[r2SCAN ΔSCF on r2SCAN+rVV10 geometries] pristine TiN (100) facet, surface Ti atom (bonded to 5 N, and to N of the adsorbate; 0.1 Å below the adsorbate-free surface's top heavy atom) beside intact adsorbed trimethyl(pyrrolidino)silane, coverage 0.86 per nm² (remark: its lab check passed, but had no case like this): EB(Ti 2p3/2) − EB(substrate Ti 2p3/2) = 0.18 eV, ΔBE_initial(Ti 2p3/2) vs. substrate peak = 0.28 eV, Ti 2p3/2 XPS shift due to final-state effects, measured from the substrate's own peak = -0.10 eV
[optB88-vdW//rev-vdW-DF2] MoO2(acac)2 adsorbed on Mo(110), acac: acetylacetonate (remark: the same calculation in rev-vdW-DF2 missed its lab check on binding energies; some starts fell apart, so it may be short-lived): adsorption free energy in the harmonic approximation at 200 °C and 10 Pa = -4.30 eV, adsorption free energy in the harmonic approximation at 300 °C and 10 Pa = -3.94 eV, adsorption free energy in the harmonic approximation at 400 °C and 10 Pa = -3.59 eV